Crystal, System, Method, Remark, Quadrupole coupling C_Q of ⁶⁷Zn [MHz], Field-gradient asymmetry η
amorphous form of InGaZnO₄, "Zn atom (bonded to 4 O; 2.91 Å from the defect) at an O vacancy (charge +2; the missing O was bonded to 1 In, 1 Ga and 1 Zn; nearest metals In at 2.1 Å, Zn at 2.2 Å, Ga at 2.4 Å, Zn at 2.9 Å and Zn at 3.0 Å)", r2SCAN, such values missed their lab check; a learned potential made the glass, 34.8, 0.56